Calculated properties

PBEsol gives the (010) surface of In2AlAs3 (Imm2, orthorhombic) (12.6 Å film) an ionization energy of 4.98 eV.
MACE-MPA-0 (machine-learned potential) predicts that Mg4ZnO5 (C2/m) (remark: without LO-TO splitting) has a highest zone-center phonon frequency of 546 cm-1.
r²SCAN gives the (110) surface of muriate of potash (KCl) (6.6 Å film) a computed smallest direct gap of 4.910 eV. When bulk KCl (rock-salt, Fm-3m) is measured, the band gap is 8.5 eV (approximate).
PW91 predicts that MgCd2Zn3O6 (R3, rhombohedral) has a hole mass (harmonic mean over directions) of 0.461 m_e.
PBEsol gives TaSiC2 (P3m1, trigonal) a density of states within about 0.4 eV of the Fermi level of 0.404 states/eV per atom, a shear modulus (Hill average) of 100.4 GPa, a Young's modulus (Hill average) of 259.5 GPa, an elastic constant C11 of 377.4 GPa, an elastic constant C12 of 125.3 GPa and an elastic constant C13 of 118.7 GPa.
PBEsol gives the (110) surface of MgLuYAl (F-43m, cubic) (10.2 Å film) a mean distance to the nearest neighbour of 3.080 Å, a distance between the film's outermost nuclei of 8.280 Å and a shortest distance between two atoms of 3.046 Å.
PBEsol gives substitutional nitrogen on the carbon site (site 6 of 7) in 21R-carborundum (R3m, rhombohedral) (14.3% N) a lattice constant a of 3.078 Å, a lattice constant c of 52.33 Å, a mean distance from the doped site to its 4 nearest neighbours of 1.871 Å and a change in volume per atom of -1.030 %.
WC predicts that substitutional nitrogen on the oxygen site (site 3 of 3) in Hf2Zr3O10 (I4/mmm, tetragonal) (10% N) (remark: doubtful: the moment doesn't fit the electron count, so bands are partly filled on this k-mesh) has a net spin moment of the cell of 0.714 μB and a largest spin moment on one atom of 0.428 μB.